amorphous gallium-zinc oxide (1:1 Ga:Zn), O atom (bonded to 2 Ga and 1 Zn; 2.89 Å from the defect) at an O vacancy (charge 0; the missing O was bonded to 2 Ga and 1 Zn; nearest metals Ga at 1.5 Å, Ga at 1.7 Å, Ga at 3.5 Å, Ga at 3.6 Å and Zn at 3.6 Å)
functional: LAK on r2SCAN geometries
remark: such values missed their lab check; a learned potential made the glass; includes a lasting rearrangement of the glass
¹⁷O quadrupole coupling constant (C_Q): 4.51 MHz

amorphous gallium-zinc oxide (5:1 Ga:Zn), O atom (bonded to 3 Ga; 3.18 Å from the defect) at interstitial H (charge -1; as a hydroxyl; nearest metals Ga at 2.4 Å, Ga at 2.5 Å, Ga at 2.9 Å, Ga at 3.0 Å and Ga at 3.2 Å)
functional: r²SCAN
remark: such values missed their lab check; a learned potential made the glass; metals trap two of the electrons; includes a lasting rearrangement of the glass
¹⁷O quadrupole coupling constant (C_Q): 5.29 MHz
asymmetry parameter η of the electric field gradient tensor: 0.41

amorphous-phase Ga2O3, O atom (bonded to 3 Ga at 1.83 to 1.99 Å), defect-free, quenched sample 7
functional: LAK on r2SCAN geometries
remark: such values missed their lab check; a learned potential made the glass
¹⁷O quadrupole coupling constant (C_Q): 5.71 MHz

amorphous multicomponent oxide with In, Ga and Zn cations in a mole ratio of 5:1:3, O atom (of a hydroxyl; neighbours In at 2.10 Å (which has 5 O), In at 2.23 Å (6 O); H at 0.969 Å; 0.97 Å from the defect) at interstitial H (charge -1; as a hydroxyl; nearest metals In at 2.5 Å, In at 2.6 Å, In at 2.6 Å, Ga at 2.7 Å and Zn at 3.0 Å)
functional: HSE06 on r2SCAN geometries
remark: such values missed their lab check; a learned potential made the glass; it may ionize in a larger cell; metals trap two of the electrons, and in HSE06 such forms are almost never as stable as charge +1
¹⁷O quadrupole coupling constant (C_Q): -6.17 MHz
asymmetry parameter η of the electric field gradient tensor: 0.13

amorphous gallium-zinc oxide (1:5 Ga:Zn), O atom (bonded to 4 Zn; 3.65 Å from the defect) at interstitial H (charge +1; as a hydroxyl; nearest metals Ga at 2.4 Å, Zn at 2.4 Å, Zn at 2.5 Å, Ga at 2.6 Å and Zn at 2.7 Å)
functional: HSE06 on r2SCAN geometries
remark: such values missed their lab check; a learned potential made the glass
¹⁷O quadrupole coupling constant (C_Q): -1.43 MHz

amorphous In-Ga-Zn oxide (In:Ga:Zn = 1:3:6), O atom (bonded to 2 Ga and 1 Zn; 3.05 Å from the defect) at an O vacancy (charge 0; the missing O was bonded to 1 Ga and 3 Zn; nearest metals Ga at 1.4 Å, Zn at 1.7 Å, Zn at 1.8 Å, Zn at 2.5 Å and Zn at 3.5 Å)
functional: HSE06 on r2SCAN geometries
remark: such values missed their lab check; a learned potential made the glass
¹⁷O quadrupole coupling constant (C_Q): 4.23 MHz

amorphous indium-zinc oxide (5:1 In:Zn), O atom (bonded to 3 In at 2.08 to 2.14 Å), defect-free, quenched sample 4
functional: LAK on r2SCAN geometries
remark: such values missed their lab check; a learned potential made the glass
¹⁷O quadrupole coupling constant (C_Q): 4.47 MHz

amorphous multicomponent oxide with In, Ga and Zn cations in a mole ratio of 2:3:1, O atom (bonded to 3 Ga; 3.23 Å from the defect) at interstitial H (charge +1; as a hydroxyl; nearest metals Ga at 2.4 Å, Ga at 2.5 Å, In at 2.7 Å, Ga at 2.9 Å and Ga at 3.0 Å)
functional: HSE06 on r2SCAN geometries
remark: such values missed their lab check; a learned potential made the glass
¹⁷O quadrupole coupling constant (C_Q): 5.92 MHz

amorphous multicomponent oxide with In, Ga and Zn cations in a mole ratio of 1:4:1, O atom (of a hydroxyl; neighbours Ga at 1.94 Å (which has 5 O), In at 2.36 Å (6 O); H at 0.968 Å; 0.97 Å from the defect) at interstitial H (charge -1; as a hydroxyl; nearest metals Ga at 2.4 Å, Ga at 2.7 Å, In at 2.8 Å, In at 3.0 Å and Ga at 3.1 Å)
functional: r²SCAN
remark: such values missed their lab check; a learned potential made the glass; metals trap two of the electrons, and in HSE06 such forms are almost never as stable as charge +1; the sign means little, as η is near 1
¹⁷O quadrupole coupling constant (C_Q): 7.31 MHz
asymmetry parameter η of the electric field gradient tensor: 0.85

amorphous indium-zinc oxide (2:1 In:Zn), O atom (bonded to 3 In; 2.91 Å from the defect) at an O vacancy with one H 3.1 Å away (charge -1; as H on metal; the missing O was bonded to 3 In; the metals nearest to the vacant site are In at 1.5 Å, In at 2.1 Å, In at 2.4 Å, Zn at 2.4 Å and In at 3.6 Å)
functional: r²SCAN
remark: such values missed their lab check; a learned potential made the glass; it may ionize in a larger cell; metals trap two of the electrons, and in HSE06 such forms are almost never as stable as charge +1; includes a lasting rearrangement of the glass
¹⁷O quadrupole coupling constant (C_Q): 5.41 MHz
asymmetry parameter η of the electric field gradient tensor: 0.54

amorphous In-Ga oxide (In:Ga = 1:1), O atom (neighbours Ga at 1.84 Å (which has 4 O), In at 2.03 Å (6 O), In at 2.08 Å (5 O); 2.5 Å from the defect) at interstitial H (charge -1; as H on metal; nearest metals In at 1.8 Å, In at 2.2 Å, In at 2.5 Å, Ga at 3.0 Å and Ga at 3.2 Å)
functional: HSE06 on r2SCAN geometries
remark: such values missed their lab check; a learned potential made the glass; usually not the lowest form at this charge
¹⁷O quadrupole coupling constant (C_Q): 3.86 MHz
asymmetry parameter η of the electric field gradient tensor: 0.50

amorphous multicomponent oxide with In, Ga and Zn cations in a mole ratio of 4:1:1, O atom (bonded to 4 In at 2.10 to 2.22 Å), defect-free, quenched sample 5
functional: LAK on r2SCAN geometries
remark: such values missed their lab check; a learned potential made the glass
¹⁷O quadrupole coupling constant (C_Q): -1.75 MHz

amorphous-phase In2O3, O atom (bonded to 4 In; 3.39 Å from the defect) at an O vacancy holding one H (charge +1; as H on metal; the missing O was bonded to 3 In; nearest metals In at 2.1 Å, In at 2.2 Å, In at 2.3 Å, In at 3.1 Å and In at 3.2 Å)
functional: LAK on r2SCAN geometries
remark: such values missed their lab check; a learned potential made the glass
¹⁷O quadrupole coupling constant (C_Q): 1.65 MHz

amorphous In-Ga-Zn oxide (In:Ga:Zn = 1:2:1), O atom (bonded to 2 Ga and 1 Zn; 2.35 Å from the defect) at an O vacancy with one H 3.3 Å away (charge -1; as H on metal; the missing O was bonded to 2 Ga and 1 Zn; the metals nearest to the vacant site are In at 1.5 Å, Ga at 1.8 Å, Zn at 2.1 Å, In at 3.2 Å and Ga at 3.3 Å)
functional: r²SCAN
remark: such values missed their lab check; a learned potential made the glass; metals trap two of the electrons, and in HSE06 such forms are almost never as stable as charge +1
¹⁷O quadrupole coupling constant (C_Q): 5.40 MHz
asymmetry parameter η of the electric field gradient tensor: 0.55

amorphous gallium-zinc oxide (2:1 Ga:Zn), O atom (bonded to 2 Ga and 1 Zn; 3.28 Å from the defect) at interstitial H (charge -1; as a hydroxyl; nearest metals Ga at 2.3 Å, Zn at 2.4 Å, Ga at 2.5 Å, Ga at 2.5 Å and Zn at 2.7 Å)
functional: HSE06 on r2SCAN geometries
remark: such values missed their lab check; a learned potential made the glass; metals trap two of the electrons; includes a lasting rearrangement of the glass
¹⁷O quadrupole coupling constant (C_Q): 6.04 MHz

amorphous indium-gallium oxide (2:1 In:Ga), O atom (bonded to 2 In and 1 Ga; 3.12 Å from the defect) at interstitial H (charge -1; as H on metal; nearest metals In at 1.9 Å, In at 2.3 Å, Ga at 3.0 Å, Ga at 3.1 Å and In at 3.2 Å)
functional: LAK on r2SCAN geometries
remark: such values missed their lab check; a learned potential made the glass; usually not the lowest form at this charge
¹⁷O quadrupole coupling constant (C_Q): 4.56 MHz